Computed values

diamond-cubic Ge (space group Fd-3m), Cd on Ge's site, at the measured lattice, charge 0, spin 1, about C3v symmetry, nucleus: Ge with 4 Ge at 2.45 Å, 6.12 Å from the atom with the most spin, mean of 6 alike by HSE06 hybrid DFT (remark: probably depends on the cell's size; sensitive to the k-mesh; the isotropic part lacks core polarization) -> smallest-magnitude principal value of the ⁷³Ge hyperfine tensor 0.43 MHz, ⁷³Ge A-tensor principal component (second largest in magnitude) 0.51 MHz, largest-magnitude principal value of the ⁷³Ge hyperfine tensor -1.36 MHz